DFT results

| formula | space group | functional | shear sound speed (polycrystalline) [km/s] | Debye temperature derived from elastic moduli [K] |
|---|---|---|---|---|
| monoclinic ordered SrPdMnSi<sub>1.5</sub>Ge<sub>0.5</sub> | #5 | PET-OMat-S (machine-learned potential) | 3.002 | 377.5 |
| La3YPd4O10 | Pm | PBEsol | 2.700 | 380.4 |